According to DFT (r2SCAN), ordered Rh$_3$As$_{0.5}$P$_{1.5}$ (#42) (remark: doubtful: the cell and its end members may not have kept one structure) has an enthalpy of mixing ΔH$_{mix}$ from the P$\bar{4}$m2 end members Rh$_3$P$_2$ and Rh$_3$As$_2$ of 0.988 meV per atom.